Simulation summary

1. BaMg2Sb2 (space group P-3m1, #164): r²SCAN density 4.38 g/cm³, energy above competing phases -112 meV/atom, cohesive energy 3.08 eV/atom [observed: density = 4.47 g/cm³ (Al2CaSi2 type, X-ray density)]
2. SrCa2Ti2O7 (space group I4/mmm, #139): r²SCAN density 4.25 g/cm³, energy above competing phases 21 meV/atom, cohesive energy 6.33 eV/atom
3. Ti3Ge2 (space group P4/mbm, #127): r²SCAN density 5.99 g/cm³, energy above competing phases 46 meV/atom, cohesive energy 5.05 eV/atom, states at Fermi level 0.71 per eV per atom
4. GdCo4Sn6 (space group I-42m, #121): r²SCAN density 8.85 g/cm³, energy above competing phases 46 meV/atom, cohesive energy 3.99 eV/atom, states at Fermi level 0.39 per eV per atom
5. quaternary Heusler MnCoRhSn (space group F-43m): r²SCAN density 9.64 g/cm³, energy above competing phases 3 meV/atom, cohesive energy 4.53 eV/atom, states at Fermi level 0.30 per eV per atom
6. Sc6Fe2In (space group Immm, #71): r²SCAN density 4.36 g/cm³, energy above competing phases 56 meV/atom, cohesive energy 4.16 eV/atom, states at Fermi level 0.82 per eV per atom
7. Cr5O12 (space group Pbcn, #60): r2SCAN+U density 3.71 g/cm³, energy above competing phases 15 meV/atom
8. YIn(PO4)2 (space group I-4m2, #119): r²SCAN density 4.73 g/cm³, energy above competing phases 28 meV/atom, cohesive energy 5.75 eV/atom
9. HfCoGe2 (space group Pbam, #55): r²SCAN density 10.52 g/cm³, energy above competing phases 37 meV/atom, cohesive energy 5.15 eV/atom, states at Fermi level 0.45 per eV per atom
10. TiWB2 (space group Amm2): r²SCAN density 10.27 g/cm³, energy above competing phases 11 meV/atom, cohesive energy 7.08 eV/atom, states at Fermi level 0.18 per eV per atom
11. CaMgTe2 (space group R-3m, #166): r²SCAN density 4.53 g/cm³, energy above competing phases 52 meV/atom, cohesive energy 3.52 eV/atom
12. YFe4B (space group P6/mmm): r²SCAN density 6.81 g/cm³, energy above competing phases 22 meV/atom, cohesive energy 4.99 eV/atom, states at Fermi level 0.39 per eV per atom
13. Sb2TeSe2 (space group C2/m): r2SCAN+rVV10 density 5.91 g/cm³, energy above competing phases 14 meV/atom, cohesive energy 2.93 eV/atom
14. Zn3Ni2Mn4O12 (space group C2/c, #15): r2SCAN+U density 5.54 g/cm³, energy above competing phases 12 meV/atom
15. Ge2Te3 (space group C2, #5): r²SCAN density 4.88 g/cm³, energy above competing phases 4 meV/atom, cohesive energy 2.97 eV/atom
16. AlAsSe3 (space group Cmc2_1, #36): rev-vdW-DF2 density 4.94 g/cm³, energy above competing phases 19 meV/atom
17. Li2VOF4 (space group Cmcm, #63): r2SCAN+U density 2.92 g/cm³, energy above competing phases 27 meV/atom
18. monoclinic Na3YCl6: r2SCAN+rVV10 density 2.55 g/cm³, energy above competing phases 5 meV/atom, cohesive energy 3.92 eV/atom
19. LaRu2Si2 (space group I4/mmm, #139), spin-unpolarized: r²SCAN density 7.38 g/cm³, cohesive energy 6.12 eV/atom, states at Fermi level 0.371 per eV per atom
20. TiMoAs2 (space group Pmc2_1, #26): r²SCAN density 7.30 g/cm³, energy above competing phases 25 meV/atom, cohesive energy 4.67 eV/atom, states at Fermi level 0.36 per eV per atom
21. CoC6O2N6H8 (space group C2/m, #12): r2SCAN+rVV10 density 1.78 g/cm³, energy above competing phases 290 meV/atom, cohesive energy 4.66 eV/atom
22. Sc2CuSi2 (space group C2/m, #12): r²SCAN density 4.21 g/cm³, energy above competing phases 21 meV/atom, cohesive energy 5.00 eV/atom, states at Fermi level 0.55 per eV per atom
23. Gd2CuO4 (space group I4/mmm, #139): r²SCAN density 8.22 g/cm³, energy above competing phases 3 meV/atom, cohesive energy 6.20 eV/atom
24. Li2Cu2ZrSe4 (space group I-42m, #121): r²SCAN density 4.43 g/cm³, energy above competing phases 85 meV/atom, cohesive energy 3.97 eV/atom